Simulation summary

With r2SCAN, we obtain for Fe2Co2PtNi (11-20) (space group P-3m1, trigonal) (8.1 Å thick film) a WF of 4.9 eV.

With r2SCAN+rVV10, we obtain for W5Ir4Ni (101) (space group P4/mmm, tetragonal) (10.8 Å thick film) a WF of 4.6 eV.

With PBEsol+D3, we obtain for Rb2NaP (10-10) (space group P63/mmc, hexagonal) (18.2 Å thick film) a WF of 2.3 eV.

Calculations on the (101) surface of MoCr8 (space group I4/mmm) (5.4 Å film) with PBEsol yield a WF of 4.2 eV.